First-principles data

1. Au2 Hg1 Se2 (C2/m, no. 12): r2SCAN+rVV10 hole effective mass at 5° from the a axis 0.17 m_0, m* of holes at 5° from the normal to (001) 1.3 m_0, mh* (∥ b) 2.4 m_0
2. Cs4CuGe2O7 (P-1): r²SCAN m*h,a 26 m_0
3. C18H20N8NiO2 (P-1, no. 2): r2SCAN+rVV10 m*h,a 4.1 m_0
4. Al1 Ga1 In2 S4 (I-4, no. 82): r2SCAN+rVV10 effective mass of holes in the a–b plane 0.67 m_0, m*h,∥c 0.41 m_0
5. C14H16CuN8O10 (P-1, no. 2): r2SCAN+rVV10 hole effective mass at 2° from the b axis 1.7 m_0, effective hole mass 15° away from the [1−11] direction 15 m_0
6. Tl2NbI4Br2 (C2/m): r2SCAN+rVV10 hole effective mass at 11° from the a axis 1.7 m_0, mh* (∥ b) 2.8 m_0, m* of holes at 11° from the normal to (001) 4.8 m_0
7. Ba1 Ge2 Mn1 S6 (C2/c, no. 15): r²SCAN hole effective mass at 18° from the a axis 1.8 m_0, m* of holes at 18° from the normal to (001) 3.4 m_0, mh* (∥ b) 5.0 m_0
8. Cs2 Li1 Na1 Se2 (Ibam, no. 72): r2SCAN+rVV10 m*h,∥c 1.3 m_0, m*h,a 1.4 m_0, mh* (∥ b) 4.0 m_0
9. Br8 H2 Mo1 Tl1 (P-1, no. 2): r2SCAN+U+rVV10 [01−1] hole mass 0.30 m_0, hole effective mass at 3° from the a axis 5.7 m_0
10. copper(II) hexafluorozirconate (CuZrF6) (P-1, no. 2): r²SCAN effective mass of holes at 29° to the ac-plane normal 14 m_0, hole effective mass at 6° from the a axis 28 m_0
11. F9 O3 V4 (P1, no. 1): r2SCAN+U mh* (∥ b) 1.5 m_0, hole effective mass at 19° from the normal to the bc plane 24 m_0
12. LiNpMo2O8 (C2): r²SCAN hole effective mass at 2° from the a axis 8.0 m_0, mh* (∥ b) 14 m_0, m* of holes at 2° from the normal to (001) 32 m_0
13. Cs1 Rb1 S3 V1 (C2/m, no. 12): r2SCAN+rVV10 mh* (∥ b) 1.7 m_0, m*h,∥c 37 m_0
14. K1 Mg1 Sb1 (P4/nmm, no. 129): r2SCAN+rVV10 effective mass of holes in the a–b plane 0.41 m_0
15. Ba1 F7 Fe1 Mn1 (C2/c, no. 15): r2SCAN+U m*h,∥c 9.7 m_0, mh* (∥ b) 29 m_0
16. Li8 O6 Ti1 (P6_3cm, no. 185): r²SCAN effective mass of holes in the a–b plane 6.2 m_0, m*h,∥c 20 m_0
17. As2 Hg4 O7 (Pnma, no. 62): r²SCAN mh* (∥ b) 0.51 m_0, m*h,∥c 0.79 m_0, m*h,a 3.7 m_0
18. Cs6CaCl8 (R-3): r2SCAN+rVV10 effective mass of holes in the a–b plane 7.3 m_0, m*h,∥c 23 m_0
19. Cl4 O1 Re1 Tl1 (C2/m, no. 12): r2SCAN+rVV10 hole eff. mass (11° from c) 1.6 m_0, mh* (∥ b) 2.2 m_0, hole effective mass at 11° from the normal to the bc plane 2.2 m_0
20. La1 Rb1 S2 (R-3m, no. 166): r2SCAN+rVV10 effective mass of holes in the a–b plane 1.3 m_0, m*h,∥c 4.3 m_0
21. Br8 Hg2 K1 Mn1 (P-1, no. 2): r2SCAN+U+rVV10 effective hole mass 3° away from the [011] direction 0.69 m_0, effective hole mass 13° away from the [110] direction 2.7 m_0, effective hole mass 13° away from the [1−11] direction 26 m_0
22. CsAgCdTe2 (I-4m2): r2SCAN+rVV10 effective mass of holes in the a–b plane 0.63 m_0, m*h,∥c 12 m_0
23. H7 Ir1 Na2 (C2/c, no. 15): r2SCAN+rVV10 hole eff. mass (9° from c) 1.0 m_0, hole effective mass at 9° from the normal to the bc plane 2.4 m_0, mh* (∥ b) 5.0 m_0
24. C9H17NO3 (P-1, no. 2): r2SCAN+rVV10 effective hole mass 9° away from the [101] direction 8.0 m_0, effective hole mass 18° away from the [10−1] direction 19 m_0, effective mass of holes at 9° to the ac-plane normal 36 m_0